## single Cu adatom on the W_0.75Ru_0.25 top layer of W(110)
r²SCAN+rVV10 results
remark: this method missed its lab check on metal adatoms; the added element's arrangement is assumed
adsorption energy from the free atom (negative if bound): -3.917 eV

## lone palladium adatom on Pd(111)
PBEsol results
remark: the same calculation in r2SCAN+rVV10 missed its lab check on metal adatoms
adsorption energy from the free atom (negative if bound): -3.278 eV

## single Cu adatom on clean Si(100)-p(2×2) with buckled dimers
r²SCAN+rVV10 results
remark: this method missed its lab check on metal adatoms; the adatom is metastable, as it's lower once it enters or rearranges the surface
adsorption energy from the free atom (negative if bound): -3.434 eV

## isolated Cu adatom on Cu(111) with 0.25 ML S
r²SCAN+rVV10 results
remark: this method missed its lab check on metal adatoms; the added element's arrangement is assumed
adsorption energy from the free atom (negative if bound): -3.966 eV

## single Cu adatom on the Ru_0.75Si_0.25 top layer of Ru(0001)
RPBE results
remark: the same calculation in r2SCAN+rVV10 missed its lab check on metal adatoms; the added element's arrangement is assumed
adsorption energy from the free atom (negative if bound): -2.607 eV

## single Au adatom on Au(111) under 3% biaxial compressive strain
PBEsol results
remark: the same calculation in r2SCAN+rVV10 missed its lab check on metal adatoms
adsorption energy from the free atom (negative if bound): -2.734 eV

## a single Ti adatom on two layers of pseudomorphic Ti on Ta(110)
r²SCAN+rVV10 results
remark: this method missed its lab check on metal adatoms; the added element's arrangement is assumed
adsorption energy from the free atom (negative if bound): -4.156 eV

## Au/graphene (single adatom)
r²SCAN+rVV10 results
remark: this method missed its lab check on metal adatoms
adsorption energy from the free atom (negative if bound): -0.500 eV